| crystal | space group | system | method | result |
|---|---|---|---|---|
| α-aluminium oxide | R-3c | oxygen–silicon defect pair (O_i–Si_Al), charge -1, C1 symmetry | PBEsol at r2SCAN's lattice | mean distance from Si to 3 O neighbours (for the defect's Si, 80-site cell, one k-point) 1.728 Å; mean distance from O to 3 Al neighbours (for the defect's O, 80-site cell, one k-point) 1.903 Å |
| zincite (zinc(II) oxide) | - | silicon–nitrogen defect pair (Si_Zn–N_O), charge +1, Cs symmetry | HSE06 at r2SCAN's lattice | mean distance from Si to 3 O neighbours (for the defect's Si) 1.685 Å; bond length N-Si (at the defect) 1.686 Å |